According to DFT (LDA), TiO2:Be (anatase, 1 Be_Ti and 1 Be_int in 8 formula units) (most favorable arrangement found, P1 symmetry, no external stress, a ≤ b in the ideal anatase frame) (remark: not checked against measurements; includes local shifts around the defects) has a mean Ti polar displacement ⟨ua⟩ of 0.013 Å, an average polar displacement of Ti along b of 0.018 Å and a polar displacement parallel to c averaged over titanium sites of 0.029 Å.
At the DFT (PBEsol) level, anatase-phase TiO2 in which 1 Sc and 1 Ta replace Ti atoms in a cell of 16 formula units (lowest-energy config. found, stress = 0, s.g. Pmm2, ideal-anatase axes a ≤ b) (remark: not checked against measurements; includes local shifts around the defects) shows a mean Ti polar displacement ⟨ua⟩ of 0.000 Å, an average polar displacement of Ti along b of 0.000 Å, a polar displacement parallel to c averaged over titanium sites of 0.001 Å and an ionic polarization calculated from formal charges of 0.3 μC/cm2.